{"compound": "interstitial carbon near the interface between amorphous Al2O3 and the underlying amorphous InGaZn4O7", "system": "3.5 Å into the amorphous InGaZn4O7 from interface 2, bonded to 3 O at charge +4, bonded to 1 In + 2 O at charge +2", "method": "HSE06", "remark": "one site in one model; a metastable level; the glass itself may hold the carrier; includes a wider rearrangement of the stack; this method missed its lab check; includes rebonding", "total mass-weighted displacement, +3/+2 [amu^½ Å]": 9.2}
{"compound": "CuAu-type In0.5Ga0.5As", "system": "nearest-neighbor H_i–C_As pair, In/Ga ordered on alternating (001) planes (real alloy mostly random), charge state 0, Cs symmetry", "method": "HSE06 at r2SCAN's lattice", "remark": "the structure may be metastable in r2SCAN", "d(C–H) at the defect (64-atom host supercell, 1 k-point) [Å]": 1.105}
{"compound": "α-cristobalite SiO2(101) with 4.9 single silanols per nm²", "system": "band of the wag of OH2 bonded to La (mixed with the rock of OH2 bonded to La; one mode per cell) at the reacting site before the step La-O-H* + HfCl4 → La-O-HfCl3* + HCl (earlier: LaCp3 binds at O-H and loses Cp as CpH, then H2O replaces the grafted group's Cp with OH, releasing CpH (twice)), 1.6 nm² cell", "method": "r2SCAN+rVV10", "remark": "not checked against measurements; other bonds also changed, which the equation doesn't show; less sure, as it couples to atoms that were held", "infrared intensity per cell for polarization perpendicular to the surface [km/mol]": 16}
{"compound": "MoP", "space_group": "P-6m2", "system": "N migration by the interstitial mechanism", "method": "r2SCAN+rVV10 on rescaled r2SCAN geometries", "remark": "not checked against measurements", "migration energy for three-dimensional diffusion excluding zero-point energy [eV]": 2.45, "activation energy for three-dimensional migration including r2SCAN zero-point energy [eV]": 2.40}